Task: estimate the r2SCAN meta-GGA result for Ni6Sn2P (nickel tin phosphide) (P-62m).
Answer: states at the Fermi level 0.24 per eV per atom

Task: estimate the r2SCAN meta-GGA result for Ti2CrAg intermetallic (P4/mmm).
Answer: states at the Fermi level 0.62 per eV per atom